DFT results

Within DFT (LDA), a neutral Cs vacancy in Cs2K2HgAs2 in R-3m (28-atom cell) (remark: doubtful) is found to have a cell spin magnetic moment of 0.004 μB and a largest atomic spin magnetic moment of 0.000 μB.
Ni_In (site 2 of 2) in epsilon-indium(II) selenide (1 of 16 replaced) was studied in r2SCAN+rVV10, where its cell spin magnetic moment equals 1 μB and its largest atomic spin magnetic moment equals 0.881 μB.
Rh_Cu in delafossite YCuO2 in #166 (1 of 7 replaced) was studied in HLE17, where its cell spin magnetic moment equals 2.017 μB and its largest atomic spin magnetic moment equals 1.671 μB.
Within DFT (r2SCAN), a neutral K vacancy in K2Na3AuO4 in C2/m (30-atom cell) is found to have a cell spin magnetic moment of 1 μB and a largest atomic spin magnetic moment of 0.114 μB.
Within r2SCAN+D3(BJ)-ATM, Zn_In (site 4 of 6) in In3GaSe2S2 in #156 (1 of 18 replaced) (remark: doubtful: the moment doesn't fit the electron count, so bands are partly filled on this k-mesh) is found to have a cell spin magnetic moment of 0.556 μB and a largest atomic spin magnetic moment of 0.051 μB.
V_Ba^0 (8-fold site) in barium orthothiosilicate (Ba2SiS4) in #11 (28-atom supercell) was studied in DFT-PBEsol (remark: doubtful: the moment doesn't fit the electron count, so bands are partly filled on this k-mesh), where its cell spin magnetic moment equals 1.331 μB and its largest atomic spin magnetic moment equals 0.166 μB.
Hf_Ca in grossite CA2 (1 of 4 replaced) was studied in SCAN (remark: doubtful: the moment doesn't fit the electron count, so bands are partly filled on this k-mesh), where its cell spin magnetic moment equals 0.906 μB and its largest atomic spin magnetic moment equals 0.635 μB.
Within DFT (r2SCAN), P substituting for O (site 2 of 2) in LaScBi2O6 in R3 (1 in 24) is found to have a cell spin magnetic moment of 1 μB and a largest atomic spin magnetic moment of 0.370 μB.
Ga_V in lutetium vanadate (LuVO4) in #15 (1 of 4 replaced) was studied in PBEsol+SOC, where its cell spin magnetic moment equals 1.995 μB, its largest atomic spin magnetic moment equals 0.497 μB and its maximum on-site orbital magnetic moment (absolute value) equals 0.010 μB.
V_Zn^0 in Zn2SnSe4 (zinc tin selenide) in #111 (28-atom supercell) was studied in LAK, where its cell spin magnetic moment equals 2 μB and its largest atomic spin magnetic moment equals 0.322 μB.
Bi_Si in InSiTe3 in #162 (Bi doping level: 8.33%) was studied in DFT (LDA) (remark: doubtful), where its cell spin magnetic moment equals 0.456 μB and its largest atomic spin magnetic moment equals 0.103 μB.
Within DFT-PBEsol, Re_Si (site 2 of 3) in open-framework elemental silicon (Si24) in #63 (1 of 36 replaced) (remark: doubtful: the moment doesn't fit the electron count, so bands are partly filled on this k-mesh) is found to have a cell spin magnetic moment of 0.778 μB and a largest atomic spin magnetic moment of 0.394 μB.
Within PBEsol+D3(BJ), Zn substituting for B (site 4 of 4) in B3Si in C2/m (1 in 48) (remark: doubtful: the moment doesn't fit the electron count, so bands are partly filled on this k-mesh) is found to have a cell spin magnetic moment of 0.641 μB and a largest atomic spin magnetic moment of 0.102 μB.
S substituting for O in Sr3NiPbO6 in R-3c (1 in 24) was studied in DFT (r2SCAN), where its cell spin magnetic moment equals 8 μB and its largest atomic spin magnetic moment equals 1.628 μB.
V_Ge^0 in Co3GaGe2 (cobalt gallium germanide) in #191 (36-atom supercell) was studied in DFT (r2SCAN) (remark: doubtful), where its cell spin magnetic moment equals 8.798 μB.
Within DFT (r2SCAN), Te_Cl in a sheet of MnSn2O2Cl2 (1 of 10 replaced) (remark: not the ground state) is found to have a cell spin magnetic moment of 24 μB and a largest atomic spin magnetic moment of 4.331 μB.
Within DFT (r2SCAN), Lu_Ta in trirutile Ta2VO6 (1 of 8 replaced) (remark: not the ground state) is found to have a cell spin magnetic moment of 10 μB and a largest atomic spin magnetic moment of 2.003 μB.
Bi_Si (site 1 of 4) in TiSi2C3 in #8 (1 of 16 replaced) was studied in DFT (LDA) (remark: doubtful), where its cell spin magnetic moment equals 0.000 μB and its largest atomic spin magnetic moment equals 0.000 μB.
Within DFT (LDA), Fe_Tc in LiCa2TcH6 (lithium calcium technetium hydride) in #225 (1 of 4 replaced) is found to have a cell spin magnetic moment of 1 μB and a largest atomic spin magnetic moment of 0.685 μB.
Within DFT-PBEsol, Pt_Co (site 1 of 3) in Sc-Ir-Co compound Sc6IrCo5 in #12 (1 of 15 replaced) (remark: doubtful) is found to have a cell spin magnetic moment of 2.099 μB.
Within DFT (r2SCAN), H_i^0 in Na2TlBiI6 (sodium thallium bismuth iodide) in #146 (30-atom supercell) is found to have a cell spin magnetic moment of 1 μB and a largest atomic spin magnetic moment of 0.441 μB.
Within DFT (r2SCAN), a neutral Bi vacancy (site 1 of 2) in CaBi2ZrO6 in R3 (30-atom cell) is found to have a cell spin magnetic moment of 1 μB and a largest atomic spin magnetic moment of 0.311 μB.
Within hybrid DFT (HSE06), Si_P (site 2 of 4) in ordered GaP0.8Sb0.2 in #160 (1 of 16 replaced) (remark: doubtful) is found to have a cell spin magnetic moment of 0.000 μB and a largest atomic spin magnetic moment of 0.000 μB.
A neutral Bi vacancy (site 1 of 2) in CsRbCa2Bi2 in P4mm (24-atom cell) was studied in MS0 (remark: doubtful: the moment doesn't fit the electron count, so bands are partly filled on this k-mesh), where its cell spin magnetic moment equals 0.828 μB and its largest atomic spin magnetic moment equals 0.012 μB.
Ti substituting for Ga (site 3 of 6) in Ga6AlP3As4 in Cm (1 in 18) was studied in AM05, where its cell spin magnetic moment equals 1 μB and its largest atomic spin magnetic moment equals 0.835 μB.
A neutral N interstitial in Li3H3N2 in Pm (32-atom cell) was studied in DFT (r2SCAN), where its cell spin magnetic moment equals 1 μB and its largest atomic spin magnetic moment equals 0.383 μB.
V_Zn^0 in GdZnAsO in #129 (32-atom supercell) was studied in DFT-PBEsol (remark: doubtful), where its cell spin magnetic moment equals 55.7 μB and its largest atomic spin magnetic moment equals 6.832 μB.
Cu_i^0 in Hf2ZrS3Se3 in #157 (27-atom supercell) was studied in DFT (LDA) (remark: doubtful), where its cell spin magnetic moment equals 0.000 μB and its largest atomic spin magnetic moment equals 0.000 μB.
Within MVS, Ni_Co in TlCoB2O6 in #148 (1 of 4 replaced) (remark: doubtful: the cells may be in different spin or electronic states, so their differences needn't come from the stated change) is found to have a cell spin magnetic moment of 12.99 μB and a largest atomic spin magnetic moment of 3.196 μB.
Mo_Zr in zirconium orthosilicate (ZrSiO4) in #141 (1 of 6 replaced) was studied in DFT-PBEsol, where its cell spin magnetic moment equals 2 μB and its largest atomic spin magnetic moment equals 1.304 μB.
F_i^0 in Rb2CaZnF6 (rubidium calcium zinc fluoride) in #225 (40-atom supercell) was studied in DFT (LDA), where its cell spin magnetic moment equals 1 μB and its largest atomic spin magnetic moment equals 0.495 μB.
V_Nb^0 (5-fold site) in LuAlNb2O8 (lutetium aluminum niobium oxide) in #1 (36-atom supercell) was studied in DFT-PBEsol (remark: doubtful: it relaxed to a cell whose proportions differ from the given one's by over 8%), where its cell spin magnetic moment equals 5 μB and its largest atomic spin magnetic moment equals 1.175 μB.